Calculated properties

| formula | space group | system | theory | remark | result |
|---|---|---|---|---|---|
| IGZO (InGaZnO4) | P2/m, no. 10 | Se_O, ordered-cation cell, O site, neighbours 1 Ga + 3 In, d_avg = 2.15 Å, M = 1 μB (q = +3), M = 0 μB (q = +2), metastable at q = +2 | DFT-r2SCAN | it has rearranged away from the named sites; one charge is never the lowest (negative U); an unsure charge correction; one charge would lose its carrier to a band; from an extrapolated curve; such values missed their lab check | relaxation energy (charge +3, from the geometry of charge +2) 0.83 eV |
| diamond cubic Si | Fd-3m | N on Si's site, net spin 0 μB at charge +1 and 1 μB at charge 0 | DFT-r2SCAN | from an extrapolated curve; such values missed their lab check | relaxation energy (charge +1, from the geometry of charge 0) 0.46 eV; Huang Rhys factor (charge +1, from the geometry of charge 0) 13 |
| monoclinic hafnium oxide | P21/c, no. 14 | P_O, O site, CN = 3 (Hf), d_avg = 2.08 Å, M = 0 μB (q = +1), 1 μB (q = 0) | DFT-r2SCAN | it has rearranged away from the named sites; a lower electronic state was found; one charge is never the lowest (negative U); such values missed their lab check | relaxation energy (charge +1, from the geometry of charge 0) 1.93 eV; Huang Rhys factor (charge +1, from the geometry of charge 0) 43; effective phonon energy (charge +1, along the +1/0 configuration coordinate) 42 meV; relaxation energy (charge 0, from the geometry of charge +1) 1.76 eV; Huang Rhys factor (charge 0, from the geometry of charge +1) 66; effective phonon energy (charge 0, along the +1/0 configuration coordinate) 23 meV |
| gallium nitride (GaN) | - | Ru_Ga, μ_tot(q = +2) = 1 μB, μ_tot(q = +1) = 0 μB | HISS | such values missed their lab check | relaxation energy (charge +2, from the geometry of charge +1) 0.53 eV; Huang Rhys factor (charge +2, from the geometry of charge +1) 9.1; effective phonon energy (charge +2, along the +2/+1 configuration coordinate) 52 meV; relaxation energy (charge +1, from the geometry of charge +2) 0.55 eV; Huang Rhys factor (charge +1, from the geometry of charge +2) 9.3; effective phonon energy (charge +1, along the +2/+1 configuration coordinate) 53 meV |
| β-silicon nitride | P63/m, no. 176 | Sb_Si, μ_tot(q = -2) = 1 μB, μ_tot(q = -3) = 0 μB | HISS | it has rearranged away from the named sites; such values missed their lab check | relaxation energy (charge -2, from the geometry of charge -3) 1.62 eV; relaxation energy (charge -3, from the geometry of charge -2) 1.17 eV |
| germanium (Ge) | - | Au_Ge, μ_tot(q = 0) = 1 μB, μ_tot(q = -1) = 0 μB | DFT-r2SCAN | the spin is unsure; depends on the cell's size; such values missed their lab check | relaxation energy (charge 0, from the geometry of charge -1) 0.03 eV; Huang Rhys factor (charge 0, from the geometry of charge -1) 3.7; effective phonon energy (charge 0, along the 0/-1 configuration coordinate) 9 meV; relaxation energy (charge -1, from the geometry of charge 0) 0.04 eV; Huang Rhys factor (charge -1, from the geometry of charge 0) 3.8; effective phonon energy (charge -1, along the 0/-1 configuration coordinate) 11 meV |
| α-Al2O3 | R-3c | Ca on Al's site, net spin 2 μB at charge +1 and 1 μB at charge 0 | DFT-HSE06 | from an extrapolated curve; such values missed their lab check | relaxation energy (charge +1, from the geometry of charge 0) 1.12 eV; Huang Rhys factor (charge +1, from the geometry of charge 0) 17 |
| 4H-SiC | P63mc | interstitial Ir, net spin 1 μB at charge +2 and 0 μB at charge +1, in a metastable form at charge +2 | DD-r2SCAN | one charge is never the lowest (negative U); such values missed their lab check | relaxation energy (charge +2, from the geometry of charge +1) 0.41 eV; Huang Rhys factor (charge +2, from the geometry of charge +1) 11; effective phonon energy (charge +2, along the +2/+1 configuration coordinate) 30 meV; relaxation energy (charge +1, from the geometry of charge +2) 0.47 eV; Huang Rhys factor (charge +1, from the geometry of charge +2) 11; effective phonon energy (charge +1, along the +2/+1 configuration coordinate) 36 meV |